Calculations on a 2D sheet of Mo3Te2Se4 with PET-OMAD-S (machine-learned potential) (remark: doubtful: the cell and its end members may not have kept one structure) yield a ΔE_mix vs. isostructural 2D MoTe2 and 2D MoSe2 of 2.342 meV atom⁻¹.